Computed values

Compound	Symmetry	System	Theory	Remark	Fermi-contact hyperfine coupling a for silicon-29 [MHz]	²⁹Si anisotropic hyperfine parameter b (with A∥ = a + 2b) [MHz]
β-Si3N4	P63/m	C on Si's site next to a vacancy of N, charge -2, spin 1/2, on the N site with 3 Si at a mean 1.74 Å, about C1 symmetry, nucleus: Si with 4 N at 1.72 to 1.77 Å, 3.05 Å from the atom with the most spin	HSE06	the isotropic part lacks core polarization	-24.3	-2.62
quartz (SiO$_2$)	P3$_2$21	(F$_\text{i}$–As$_\text{Si}$) defect complex, charge -1, spin 1/2, about C1 symmetry, nucleus: Si with 4 O at 1.59 to 1.63 Å, 3.04 Å from the atom with the most spin	r2SCAN on HSE06 geometries	this charge is never the stable one; the isotropic part lacks core polarization	8.61	0.59